First-principles data

Crystal  Symmetry  Theory  Result
Rh3InC  Pm-3m  r²SCAN  states at the Fermi level per eV per atom of its element (Rh 4d) 0.28; states at the Fermi level per eV per atom of its element (In 5s) 0.00; states at the Fermi level per eV per atom of its element (In 5p) 0.013; states at the Fermi level per eV per atom of its element (C 2p) 0.006
Sr3Ir2Ga4  C2/m  r²SCAN  states at the Fermi level per eV per atom of its element (Sr 4d) 0.40; states at the Fermi level per eV per atom of its element (Ir 5d) 0.50; states at the Fermi level per eV per atom of its element (Ga 4s) 0.036; states at the Fermi level per eV per atom of its element (Ga 4p) 0.55
Y5In2As  I4/mcm  r²SCAN  states at the Fermi level per eV per atom of its element (Y 4d) 0.81; states at the Fermi level per eV per atom of its element (In 5s) 0.015; states at the Fermi level per eV per atom of its element (In 5p) 0.20; states at the Fermi level per eV per atom of its element (As 4s) 0.016; states at the Fermi level per eV per atom of its element (As 4p) 0.058
Fe5Pt4  I4/mmm  r²SCAN  states at the Fermi level per eV per atom of its element (Fe 3d) 0.66; states at the Fermi level per eV per atom of its element (Pt 5d) 0.25
NiRhPd4  C2/m  r²SCAN  states at the Fermi level per eV per atom of its element (Ni 3d) 0.78; states at the Fermi level per eV per atom of its element (Rh 4d) 1.28; states at the Fermi level per eV per atom of its element (Pd 4d) 0.71
BaIr2GeB  I4mm  r²SCAN  states at the Fermi level per eV per atom of its element (Ba 5d) 0.66; states at the Fermi level per eV per atom of its element (Ir 5d) 0.51; states at the Fermi level per eV per atom of its element (Ge 4s) 0.014; states at the Fermi level per eV per atom of its element (Ge 4p) 0.41; states at the Fermi level per eV per atom of its element (B 2p) 0.27
La3Ni2Pt2Ge4  Immm  r²SCAN  states at the Fermi level per eV per atom of its element (La 5d) 0.87; states at the Fermi level per eV per atom of its element (La 4f) 0.10; states at the Fermi level per eV per atom of its element (Ni 3d) 0.80; states at the Fermi level per eV per atom of its element (Pt 5d) 0.32; states at the Fermi level per eV per atom of its element (Ge 4s) 0.029; states at the Fermi level per eV per atom of its element (Ge 4p) 0.58
ScMnB4  P6/mmm  r²SCAN  states at the Fermi level per eV per atom of its element (Sc 3d) 0.36; states at the Fermi level per eV per atom of its element (Mn 3d) 0.65; states at the Fermi level per eV per atom of its element (B 2p) 0.15